formula; symmetry; system; method; result
(11-20)-oriented IrLiCs2Br6 surface; P-3m1; 11.2 Å film; PET-OMAD-S (machine-learned potential); surface energy γ 0.14 J m⁻²
SnHfS4; P3m1; La_Hf (site 1 of 2), 1 in 6; r2SCAN+D3(BJ); theoretical highest occupied to lowest unoccupied eigenvalue gap 0.000 eV